Within optB88-vdW, a Br dopant on a Se site (BrSe) (next to 3 W) in rhombohedral TaWS₂Se₂ (R3m, no. 160) (1 in 8) (remark: doubtful: the average over energy may be far from the value at the Fermi level itself, and can even change the other way) is found to have an electronic density of states near the Fermi level (within about 0.4 eV) of 0.401 states/eV per atom.